Simulation summary

At the PBEsol+D3 level, Na2CdO2 (space group I4/mmm) shows a cell volume per atom of 14.8 Å^3/atom.